{"compound": "LiFeO3", "space_group": "Pnna", "method": "HSE06", "remark": "not the ground state; doubtful", "calculated electronic band gap [eV]": 0.93}
{"compound": "IrSiTe", "space_group": "P21/c", "system": "(100) surface, 17.3 Å film", "method": "revTPSS", "ionization potential (IP) [eV]": 5.10}
{"compound": "SiC2N4", "space_group": "Pn-3m", "system": "Au substituting for Si, 1 in 8", "method": "r²SCAN", "calculated largest energy gap near the Fermi level [eV]": 4.190, "calculated energy gap between occupied and unoccupied states [eV]": 0.117}
{"compound": "Hf3Pt2PdZnIn2", "space_group": "Amm2", "system": "(010) surface, 19.3 Å film", "method": "r²SCAN", "mean density of states in a window of roughly ±0.2 eV centred on EF [states/eV per atom]": 0.496}
{"compound": "Hf5S4Se4Te2", "space_group": "Cm", "system": "antimony substitutional on selenium (site 3 of 4), site fraction 1/8", "method": "PET-MAD-S 1.6+D3(BJ) (machine-learned potential)", "substitution energy E_sub [eV]": 2.69}
{"compound": "KFeTi2O6", "space_group": "C2/c", "system": "F substituting for O (site 3 of 3), 1 in 24", "method": "r²SCAN", "remark": "not the ground state", "substitution energy E_sub [eV]": -0.57}
{"compound": "ordered Cd0.5Hg0.5Te(110) surface", "space_group": "I-42d", "system": "thickness t = 6.9 Å", "method": "BLYP", "E_vac − E_CBM [eV]": 3.54}
{"compound": "Pd25Ge9", "space_group": "P-3", "method": "LDA", "remark": "doubtful: it includes the strain energy of another functional's geometry", "formation energy [eV atom⁻¹]": -0.44}
{"compound": "SrNiCuSi(11-20) surface", "space_group": "R3m", "system": "thickness t = 8.1 Å", "method": "GGA-PBEsol", "vacuum work function [eV]": 3.51}
{"compound": "Cs2Pb2STe2(010) surface", "space_group": "C2/m", "system": "thickness t = 5.2 Å", "method": "GGA-PBEsol", "ionization potential (IP) [eV]": 3.51}
{"compound": "BaCaBiBr", "space_group": "R-3m", "system": "neutral bromine-on-bismuth antisite defect, 32-atom host supercell", "method": "mBEEF", "M_tot per cell [μ_B]": 2, "maximum atom-resolved spin moment [μ_B]": 0.072}
{"compound": "La2Cu4AlSn3", "space_group": "P-4m2", "system": "neutral copper monovacancy (site 2 of 3), 30-atom host supercell", "method": "r²SCAN", "average nearest-neighbor outward relaxation at the defect site [Å]": -0.130, "max. displacement of host atoms [Å]": 0.134}
{"compound": "La8As4PSe3", "space_group": "R-3m", "method": "r²SCAN", "lattice parameter along the a axis [Å]": 8.697, "unit-cell edge length c [Å]": 21.28}
{"compound": "Ba2Rh3PdSb4", "space_group": "P-4m2", "method": "r2SCAN+SOC", "mean density of states in a window of roughly ±0.4 eV centred on EF [states/eV per atom]": 0.606}
{"compound": "YRuSi(100) surface", "space_group": "P4/nmm", "system": "thickness t = 10.4 Å", "method": "HISS", "remark": "doubtful: it includes the strain energy of another functional's geometry", "surface energy per unit area [J m⁻²]": 1.97}
{"compound": "Au2CuSn3", "space_group": "P312", "system": "neutral Cu vacancy, 36-atom cell, from the pure elements", "method": "r²SCAN", "formation energy [eV]": 0.21}
{"compound": "HfTaN", "space_group": "P4/nmm", "method": "HSE06", "mean density of states in a window of roughly ±0.4 eV centred on EF [states/eV per atom]": 0.343}
{"compound": "Al6As5Sb", "space_group": "P3m1", "system": "neutral arsenic monovacancy (site 2 of 5), 48-atom host supercell", "method": "GGA-PBEsol", "remark": "doubtful", "M_tot per cell [μ_B]": 0.333, "maximum atom-resolved spin moment [μ_B]": 0.023}
{"compound": "AuHS", "space_group": "Aem2", "method": "HSE06+D3(BJ)", "calculated largest energy gap near the Fermi level [eV]": 2.550, "calculated energy gap between occupied and unoccupied states [eV]": 2.550}
{"compound": "Zr2TiGeO8(010) surface", "space_group": "Cmmm", "system": "thickness t = 10.0 Å", "method": "GGA-PBEsol", "E_vac − E_CBM [eV]": 5.93}
{"compound": "LiRuO3", "space_group": "C2/m", "system": "neutral ruthenium-on-lithium antisite defect, 30-atom host supercell", "method": "optB88-vdW", "mean density of states in a window of roughly ±0.4 eV centred on EF [states/eV per atom]": 0.533}
{"compound": "Ni5SiSe2", "space_group": "I4/mmm", "system": "2D sheet, 1-layer", "method": "HSE06+D3(BJ)", "vacuum work function [eV]": 4.91}
{"compound": "CSi3", "space_group": "Pmmn", "method": "r²SCAN", "calculated electronic band gap [eV]": 0.00}
{"compound": "Hg2Zn3Se4Te(010) surface", "space_group": "Imm2", "system": "thickness t = 6.3 Å", "method": "HSE06", "ionization potential (IP) [eV]": 5.28}